Calculated properties

We ran r²SCAN+rVV10 on the reaction SnH4(g) + H* → SnH3* + H2(g) (exchange with a surface group; the molecule's Sn atom gives one of its own H atoms to the leaving group, and takes the surface's) at a surface Si atom on (2×1) phase of H-covered Si(001) (surface supercell of 2.36 nm²) (remark: not checked against measurements) and found that its activation barrier relative to the adsorbed state is 2.04 eV, its E$_{TS}$ relative to separated reactants is 1.81 eV, its reverse activation barrier measured from the adsorbed final state is 2.31 eV and its overall reaction barrier, maximum energy rise from any state to a subsequent state, including product desorption is 2.04 eV.